DFT results

According to r²SCAN+D3(BJ)-ATM, tetragonal AgBSe2 [I-42d, No. 122] has an E_form of -0.13 eV/atom.
According to DFT (PBEsol), the (010) surface of AgTlS [Pnma] (6.5 Å film) has an E_vac − E_CBM of 4.02 eV.
According to r2SCAN meta-GGA, a (10-10) slab of trigonal NaKCsP [P-3m1, No. 164] (t_film = 13.5 Å) has a mean nearest-neighbour (NN) spacing of 3.054 Å, a distance between the top and bottom atomic planes of the slab of 17.49 Å and a shortest interatomic distance of 2.718 Å.
According to HSE06 hybrid DFT, a neutral vacancy on the strontium sublattice (V_Sr) (site 1 of 2) in monoclinic Sr6SeTe5 [C2/m, No. 12] (36-atom supercell, referenced to the pure elements) (remark: doubtful: it includes the strain energy of another functional's geometry) has a formation energy E_f of 6.79 eV.
According to HSE06 hybrid DFT, monoclinic Cd2Si2P3As [C2, No. 5] has a mean bond length at the Si site for 4-fold coordination of 2.278 Å.
According to HISS, molybdenum substituting for nickel (Mo_Ni) in orthorhombic nickel monosilicide [Pmmn, No. 59] (sublattice concentration 1/16) has a density of states N(E) averaged over approximately EF ± 0.4 eV of 0.158 states/eV per atom.
At the r2SCAN meta-GGA level, the (110) surface of KHSeO3 [P-1] (10.0 Å film) shows a calculated direct gap Eg,dir of 4.706 eV.
At the vdW-DF2 level, trigonal Sn3Ni2IrLa3 [P31m, No. 157] shows a density of states N(E) averaged over approximately EF ± 0.4 eV of 0.521 states/eV per atom.
According to r²SCAN+SOC, tetragonal TaSmNaKO5 [P4/nmm, No. 129] has a largest atomic spin magnetic moment of 4.797 Bohr magnetons and a largest single-atom μ_orb (magnitude) of 0.326 Bohr magnetons.
At the DFT (PBEsol) level, V substituting for Sn in Ag2HgSnSe4 [Pmn21] (1 in 4) shows a net spin magnetic moment per cell of 0.925 Bohr magnetons and a largest atomic spin magnetic moment of 0.907 Bohr magnetons.
According to r2SCAN meta-GGA, a (100) slab of tetragonal TiHf2Ge2 [P4/mbm, No. 127] (t_film = 10.3 Å) has an electron work function of 3.81 eV.
At the HSE06 hybrid DFT level, NbB [Fm-3m] shows a density of states N(E) averaged over approximately EF ± 0.4 eV of 0.166 states/eV per atom.